Simulation summary

compound & symmetry & theory & net magnetic moment μ [Bohr magnetons per atom] \\
\hline
HgIrF6 & R-3 & r2SCAN & 0.00 \\
MgNiB & P6_222 & r2SCAN & 0.00 \\
TaSe2 & P63/mmc & vdW-DF-cx & 0.00 \\
Mg3Sn2P4Te & P1 & r2SCANh & 0.00 \\